Computed values

A Si dangling bond (backed by three Si, a model of the Pb1 centre) near the interface of SiO2 on Si(001) (model 2) (1.1 Å into the Si from interface 2, total charge +1, reaction: Si-H → H in one of that atom's back bonds) was studied in DFT-HSE06 (remark: one path at one site in one model; this method missed its lab check), where its E$_{a}$,rev equals 0.41 eV. The reaction Hf-O + H2 → Hf-H + H-O of one molecule with one Hf-O bond in glassy HfAl$_{2}$O$_{5}$ (at one 2.11 Å bond picked as typical, with the attacked Hf bonded to 8 O, and the leaving O to 2 Al and 1 Hf at angles of 106° and 113° to the bond, with the molecule beside it, before it reacts) was studied in r2SCAN+rVV10 (remark: a learned potential made the glass; other bonds change too), where its internuclear distance r between the attacked hafnium and the leaving oxygen equals 2.11 Å, its d(Hf–H) between the attacked atom and the attacking atom from the molecule equals 2.13 Å, its r(attacking H···transferred H) equals 0.77 Å and its distance d(O–H) between the leaving and transferred atoms equals 2.98 Å. An O atom (neighbours In at 2.06 Å (which has 5 O), In at 2.06 Å (5 O), In at 2.11 Å (6 O); 2.77 Å from the defect) at an O vacancy (charge 0; the missing O was bonded to 3 In and 1 Ga; nearest metals Ga at 1.5 Å, In at 2.0 Å, In at 2.4 Å, In at 2.5 Å and Ga at 3.5 Å) in a-In-Ga-O (cation ratio In:Ga = 1:1) was studied in LAK on r2SCAN geometries (remark: such values missed their lab check; a learned potential made the glass), where its ¹⁷O quadrupolar coupling constant C_Q equals 5.44 MHz and its EFG tensor asymmetry equals 0.33. Gallium as a solute on the (111) face of cubic copper in Fm-3m (unreconstructed, with the B step (close-packed, with a triangular microfacet), on the vicinal (332) surface with terraces 11.7 Å wide, one Ga per 7.6 Å of step, with Ga in place of a top-layer Cu atom at the step's foot) was studied in DFT-PBEsol, where its height h above the ideal (unrelaxed) step edge equals -1.99 Å, its lateral distance from the unrelaxed step edge (positive towards the lower terrace) equals 0.86 Å and its minimum Ga-Cu distance equals 2.48 Å. Within DFT-r2SCAN, Os solute in tetragonal moly disilicide in I4/mmm (rich limits set by the pure elements or spontaneous vacancies, ignoring other compounds) (remark: not checked against measurements; may not be converged with the cell's size; this route is in doubt) is found to have a Q$_{int}$ (equilibrium, Mo-rich, from the most stable site) of 7.79 eV and a Q$_{int}$ (equilibrium, Si-rich, from the most stable site) of 9.20 eV. Within HSE06 on r2SCAN geometries, an O atom (bonded to 3 In; to 2 In and 1 Ga without the defect; 3.06 Å from the defect) at interstitial H (charge +1; as a hydroxyl; nearest metals In at 2.4 Å, In at 2.6 Å, Ga at 2.8 Å, In at 2.8 Å and In at 3.0 Å) in a-In-Ga-O (cation ratio In:Ga = 3:1) (remark: such values missed their lab check; a learned potential made the glass; includes a lasting rearrangement of the glass) is found to have a ¹⁷O quadrupolar coupling constant C_Q of 5.17 MHz. Within HISS, K on Ga's site in β-Ga2O3 in C2/m (on the Ga site with 6 O neighbours at a mean 2.00 Å, net spin 0 μB at charge 0 and 1 μB at charge -1) (remark: a lower electronic state was found; one charge is never the lowest (negative U); from an extrapolated curve; such values missed their lab check) is found to have a ΔE$_{rel}$ at q = -1, initial geometry q = 0 of 4.95 eV. Within rev-vdW-DF2, an ordered monolayer of the phosphonic acid C8H19O3P (R-PO(OH)2 → RPO3H* + ½ H2, R = octyl) on bare WC(0001), ending in W (3.42 molecules per nm², 1 per cell) (remark: this kind of calculation missed its lab check; such tilts were far too large) is found to have an inclination of the molecular tails to the surface normal of 53 degrees. Interstitial Ti ($\mathrm{Ti_{i}}$) in tetragonal titanium trialuminide in I4/mmm (Ti-Al dumbbell on Al's site, oriented about ⟨001⟩, D022 structure) was studied in r2SCAN + dilute-defect thermodynamics with r2SCAN vibrations (remark: not checked against measurements; uses lower magnetic states in which it wasn't relaxed), where its base-10 logarithm of the equilibrium number of defects per lattice site at 400 °C in the stoichiometric compound equals -34.2, its log10 of the equilibrium defect concentration per lattice site at 400 °C with 0.2 at.% excess Al equals -39.6 and its log10 of the equilibrium defect concentration per lattice site at 400 °C with 0.2 at.% excess Ti equals -28.9. An O atom (bonded to H and O) of intact adsorbed H2O2 on fluorinated (-111) surface of monoclinic HfO$_{2}$ with 18.3 F atoms per nm² (coverage 0.76 per nm²) was studied in HSE06 ΔSCF on r2SCAN+rVV10 geometries (remark: its lab check passed, but had no case like this; the surface is metastable, as it has a lower form; a bond of the surface opens; less sure, as electrons probably drifted into a level that the hole pulls down), where its O 1s binding energy (referenced to the vacuum level of the adsorbate-free surface, calibrated to one measured line) equals 541.59 eV and its ΔBE(O 1s) vs. the substrate peak equals 3.64 eV. Ir(cod)Cp adsorbed on Ir(111) precovered with 5.6 NH per nm² (1.61 nm² cell, cod: 1,5-cyclooctadiene) was studied in rev-vdW-DF2 (remark: the layer has a lower arrangement that the search missed; the search may have missed a lower arrangement of the layer), where its q$_{ads}$ (Bader) equals -0.03 e, its adsorption-induced work function change equals 0.03 eV and its highest adsorbate normal-mode frequency (harmonic approximation) equals 3153 1/cm. Within DFT-r2SCAN, Mo on Al's site in α-Al2O3 in R-3c (net spin 2 μB at charge -1 and 1 μB at charge -2) (remark: this method missed its lab check) is found to have a (1-/2-) defect level above the top of the valence band of 7.06 eV and a (1-/2-) defect level below the bottom of the conduction band of 0.09 eV.